MgAs2 in I4122, Ge on As's site by r2SCAN with HSE06 band edges -> unpaired electron count at charge +1 0.00, unpaired electron count at charge 0 1, unpaired electron count at charge -1 0.00
Hg2ZnS3 in Cmc21, interstitial S by r2SCAN with HSE06 band edges -> unpaired electron count at charge +2 0.00, unpaired electron count at charge +1 1, unpaired electron count at charge 0 0.00
orthorhombic perovskite SrHfO$_{3}$ in Pnma, #62, $\mathrm{Va_{O}}$, 4c lattice site at (0.48, 0.25, 0.57) in reduced coordinates by r2SCAN with HSE06 band edges (remark: further charges may be stable) -> unpaired electron count at charge +2 0.00, unpaired electron count at charge +1 1, unpaired electron count at charge 0 0.00
tetragonal Ag$_{2}$AlBS$_{4}$ in I$\bar{4}$, #82, $\mathrm{Va_{S}}$ by r2SCAN with HSE06 band edges (remark: further charges may be stable) -> unpaired electron count at charge +2 0.00, unpaired electron count at charge 0 0.00, unpaired electron count at charge -1 1